Simulation summary

When an O atom (in F4HO2W; bonded to H and O; donating an H bond to O) of the adsorbed product of the step O-WF5* + H2O2 → O-WF4(OOH)* + HF (earlier: WF6 binds at O-H and loses F as HF) on α-cristobalite SiO2(101) surface with 4.9 single silanol groups per nm² (areal coverage of 0.61 per square nanometer) is calculated with PBEsol ΔSCF on r2SCAN+rVV10 geometries (remark: not checked against measurements; the product may have lower forms; less sure, as electrons probably drifted into a level that the hole pulls down), the ΔEB(O 1s) relative to gas-phase H2O2 (O bonded to H and O) is -1.34 eV.

We ran r2SCAN ΔSCF on r2SCAN+rVV10 geometries on an O atom (in C5MoO5; bonded to C and Mo) of reacted Mo(CO)6 (split into C5MoO5 (on Ni) and CO (on Ni)) on adsorbate-free Ni (111) facet (areal coverage of 1.20 per square nanometer) (remark: not checked against measurements; other products may be lower) and found that its O 1s XPS chemical shift (work function of the adsorbate-free surface added) from O bound to C in gas-phase molybdenum hexacarbonyl is -3.78 eV, its initial-state part of the O 1s shift (relative to O bonded to C in gaseous hexacarbonylmolybdenum, after adding the adsorbate-free surface's work function) is -0.89 eV and its final-state (screening) part of the O 1s shift (relative to O bonded to C in gaseous hexacarbonylmolybdenum, after adding the adsorbate-free surface's work function) is -2.89 eV.

We ran r2SCAN ΔSCF on an O atom (neighbours Zn at 1.99 Å (which has 5 O), In at 2.18 Å (5 O), In at 2.24 Å (5 O), In at 2.26 Å (6 O)) in amorphous oxide with a metal composition of In:Ga:Zn = 2:1:2 (quenched structure 6, no defects) (remark: not checked against measurements; a learned potential made the glass) and found that its ΔBE(O 1s) relative to the O mean in the defect-free film is -0.13 eV.

We ran r2SCAN ΔSCF on an O atom (neighbours Ga at 1.84 Å (which has 3 O), Zn at 1.94 Å (4 O), Ga at 2.17 Å (5 O), In at 2.28 Å (5 O); 2.93 Å from the defect) at interstitial H (charge -1; as H on metal; nearest metals Ga at 1.6 Å, Zn at 1.8 Å, Ga at 3.1 Å, In at 3.2 Å and Ga at 3.3 Å) in amorphous oxide with a metal composition of In:Ga:Zn = 1:3:2 (remark: not checked against measurements; a learned potential made the glass; usually not the lowest form at this charge; without the cell's charged background, about 0.2 eV higher per unit of positive charge) and found that its ΔBE(O 1s) relative to the O mean in the defect-free film is -0.05 eV.

When a vacancy–Zr defect pair (V_O–Zr_La) in A-lanthanum sesquioxide (charge +1, on the O site with 6 La at 2.73 Å, atom: O with 1 Zr at 2.23 Å, 4 La at 2.68 to 2.80 Å and 2 O at 2.78 to 2.80 Å, 2.2 Å from the defect) is calculated with PBEsol ΔSCF on r2SCAN geometries (remark: such values missed their lab check), the oxygen 1s core-electron binding energy minus its value at the same site in the defect-free lattice is 0.25 eV and the O 1s XPS chemical shift vs. the mean of all oxygen sites in the defect-free crystal is -0.01 eV.

We ran r2SCAN ΔSCF on r2SCAN+rVV10 geometries on an O atom (bonded to C, and to Zr of the surface) of intact adsorbed EtCOOH on hydroxylated monoclinic ZrO2(-111) surface (4.5 bridging OH/nm²) (areal coverage of 0.75 per square nanometer) (remark: not checked against measurements; at best metastable, as a reacted form is lower; a bond of the surface opens) and found that its core-level O 1s binding-energy shift relative to O bonded to C in gaseous EtCOOH is -1.29 eV, its initial-state part of the O 1s shift (relative to O bonded to C in gaseous EtCOOH) is 0.35 eV and its final-state (screening) part of the O 1s shift (relative to O bonded to C in gaseous EtCOOH) is -1.64 eV.

When an O atom (bonded to C, and to Ir of the surface) of intact adsorbed Co(CO)3(NO) on Ir(111) with a quarter monolayer of O adsorbed at fcc hollows in a (2×2) pattern (areal coverage of 0.98 per square nanometer) is calculated with RPBE ΔSCF on r2SCAN+rVV10 geometries (remark: not checked against measurements; partly dissociated, with a bond stretched by over 18%; at best metastable, as a reacted form is lower), the O 1s binding energy shift relative to O bonded to C in gas-phase Co(CO)3(NO) (work function of the adsorbate-free surface added) is -3.71 eV.

We ran r2SCAN ΔSCF on r2SCAN+rVV10 geometries on an O atom (in a molecule with no bond to the surface; bonded to C; accepting 2 H bonds from O) of intact adsorbed EtCOOH on hydroxylated alpha-phase Al2O3 (0001) with 15.3 × 10¹⁴ bridging OH groups per cm² (areal coverage of 0.73 per square nanometer) (remark: not checked against measurements) and found that its core-level O 1s binding-energy shift relative to O bonded to C in gaseous EtCOOH is -1.50 eV, its initial-state part of the O 1s shift (relative to O bonded to C in gaseous EtCOOH) is -0.35 eV and its final-state (screening) part of the O 1s shift (relative to O bonded to C in gaseous EtCOOH) is -1.15 eV.

We ran r2SCAN ΔSCF on HSE06+D3(BJ) geometries on an O atom (bonded to 3 Hf at 1.98 to 2.20 Å; 2.4 Å from the defect's centre; 2.6 Å into the amorphous HfO2 from the interface) at an O dangling bond (backed by three Hf) (charge -1; 1.5 Å into the amorphous HfO2 from the interface) in a stack of a-HfO2-coated MoS2 monolayer (remark: atoms' shifts narrowly missed their lab check; one small model of the interface) and found that its O 1s chemical shift relative to the same atom in the absence of the defect is -0.20 eV.

We ran HSE06 ΔSCF on r2SCAN geometries on an O atom (neighbours Ga at 1.88 Å (which has 4 O), In at 2.10 Å (6 O), In at 2.25 Å (5 O), Zn at 2.44 Å (5 O); 3.33 Å from the defect) at an O vacancy (charge +2; the missing O was bonded to 3 In and 1 Ga; nearest metals Ga at 2.0 Å, In at 2.3 Å, In at 2.4 Å, In at 2.9 Å and In at 3.5 Å) in amorphous oxide with a metal composition of In:Ga:Zn = 10:1:1 (remark: not checked against measurements; a learned potential made the glass; includes a lasting rearrangement of the glass; without the cell's charged background, about 0.2 eV higher per unit of positive charge) and found that its ΔBE(O 1s) relative to the O mean in the defect-free film is 0.28 eV.

When an O atom (bonded to 1 Zn at 1.93 Å and 2 Hf at 2.02 to 2.15 Å; 3.5 Å from the defect's centre; 1.9 Å into the amorphous HfO2 from the interface) at an O vacancy (charge 0; 1.1 Å into the amorphous HfO2 from the interface) in a stack of bilayer of a-HfO2 on top of a-InGa3Zn2O8 is calculated with r2SCAN ΔSCF on HSE06 geometries (remark: atoms' shifts narrowly missed their lab check; one small model of the interface), the O 1s BE shift (reference: mean peak position inside the amorphous HfO2, defect absent) is -0.14 eV.

When an O atom (in C6H14O3V; bonded to V) of the adsorbed product of the step O-H* + VO(OiPr)3 → O-VO(OiPr)2* + iPrOH on hydroxylated monoclinic HfO2(-111), with 2.3 terminal OH and 2.3 bridging OH per nm² (coverage 0.76 per nm²) is calculated with r2SCAN ΔSCF on r2SCAN+rVV10 geometries (remark: not checked against measurements; the product may have lower forms), the core-level O 1s binding-energy shift (relative to O bonded to V in gaseous VO(OiPr)3) is -0.82 eV, the initial-state part of the O 1s shift (relative to O bonded to V in gaseous VO(OiPr)3) is 0.35 eV and the final-state (screening) part of the O 1s shift (relative to O bonded to V in gaseous VO(OiPr)3) is -1.17 eV.

We ran HSE06 ΔSCF on an O atom (bonded to 1 C at 1.46 Å and 1 Si at 1.66 Å with an angle of 108°; 6.2 Å from the defect's centre; 1.0 Å into the amorphous SiO2 from the interface) at interstitial H (charge +1; 1.3 Å into the amorphous SiO2 from the interface) in a stack of 4H-SiC(1-100) with an overlayer of SiO2 (remark: atoms' shifts narrowly missed their lab check; one small model of the interface) and found that its O 1s chemical shift relative to the same atom in the absence of the defect is 0.31 eV.

We ran HSE06 ΔSCF on r2SCAN geometries on a vacancy–F defect pair (V_Ti–F_O) in tetragonal strontium titanium trioxide (charge -3, on the O site with 2 Ti at 1.96 Å and 4 Sr at 2.67 to 2.85 Å, atom: O with 1 Ti at 1.78 Å and 4 Sr at 2.51 to 2.78 Å, 2.1 Å from the defect) (remark: such values missed their lab check) and found that its oxygen 1s core-electron binding energy minus its value at the same site in the defect-free lattice is -0.55 eV and its O 1s XPS chemical shift vs. the mean of all oxygen sites in the defect-free crystal is -0.56 eV.

We ran r2SCAN ΔSCF on HSE06 geometries on an O atom (bonded to 2 Si at 1.62 to 1.67 Å with an angle of 137°; 3.2 Å from the defect's centre; 0.8 Å into the amorphous SiO2 from the interface) at interstitial H (charge -1; 2.4 Å into the amorphous SiO2 from the interface) in a stack of (111)Si/SiO2 structure (remark: atoms' shifts narrowly missed their lab check; one small model of the interface; a bond of the stack has broken) and found that its O 1s BE shift (reference: mean peak position inside the amorphous SiO2, defect absent) is -1.46 eV.

We ran HSE06 ΔSCF on r2SCAN geometries on an O atom (neighbours In at 2.11 Å (which has 6 O), In at 2.11 Å (5 O), In at 2.17 Å (6 O), In at 2.58 Å (4 O); 3.72 Å from the defect) at an O vacancy holding one H (charge -1; as H on metal; the missing O was bonded to 2 In and 2 Zn; nearest metals Zn at 1.9 Å, In at 2.2 Å, In at 2.3 Å, Zn at 2.3 Å and Zn at 3.0 Å) in amorphous oxide with a metal composition of In:Ga:Zn = 3:1:1 (remark: not checked against measurements; a learned potential made the glass; it may ionize in a larger cell; metals trap two of the electrons, and in HSE06 such forms are almost never as stable as charge +1; without the cell's charged background, about 0.2 eV higher per unit of positive charge) and found that its ΔBE(O 1s) relative to the O mean in the defect-free film is -0.25 eV.